Simulation summary

Formula	Symmetry	Functional	r²SCAN bandgap excluding SOC [eV]
S2 Sb2 Te1	C2/m	r2SCAN	0.64
Fr1 Li2 P1	Pmmn	r2SCAN	0.95
Br1 H8 N3 Zn1	P2$_{1}$/c	r2SCAN	4.21
Ba4 O12 Pt1 Ti3	P3m1	r2SCAN	1.38
Ca2 Sn3 Sr1 Te6	C2/m	r2SCAN	1.38
C$_{14}$H$_{12}$N$_{4}$O$_{3}$S	P2$_{1}$	r2SCAN	2.09
C6H3N3O2S	P21/c	r2SCAN	2.38
Ba1 Hg1 O8 Se2	R-3	r2SCAN	2.80
As2 Fr2 Pd1	Cmcm	r2SCAN	1.01
Pt5 Sn5 Ta4	I-4	r2SCAN	1.18
Br4 Mg1 Zn1	C2/m	r2SCAN	3.97
Rb4MgCd3Cl12	Im-3m	r2SCAN	3.00